Computed values

Crystal & Space group & Functional & Result \\
\hline
BaSr2Mn2Si4O14 & C2 & r²SCAN+U and HSE06 & single-crystal elastic constant C44 57.7 GPa; single-crystal elastic constant C55 59.5 GPa; single-crystal elastic constant C66 15.8 GPa; single-crystal elastic constant C15 -2.9 GPa; single-crystal elastic constant C25 -5.8 GPa; single-crystal elastic constant C35 -1.0 GPa \\
ZrGeTe$_3$Se & Cmc2$_1$, #36 & r²SCAN+rVV10 and r²SCAN & single-crystal elastic constant C11 95.6 GPa; single-crystal elastic constant C12 12.0 GPa; single-crystal elastic constant C13 15.5 GPa; single-crystal elastic constant C22 23.7 GPa; single-crystal elastic constant C23 21.2 GPa; single-crystal elastic constant C33 65.3 GPa \\